Simulation summary

compound  system  functional  remark  Em(Hf_Rh–V_Rh) along [-101] [eV]  Em(Hf_Rh–V_Rh) along [1-21] [eV]
migration of hafnium in the plane of the coincidence interface between Rh(111) and the Ti-terminated (111) face of TiN  periodic interface cell with 16:13 surface cells, 13.9° between the lattices, TiN strain -0.4% × -0.4%  r²SCAN  this method missed its lab check; an idealized interface; metastable, as the host can rebuild around the defect  1.92  1.92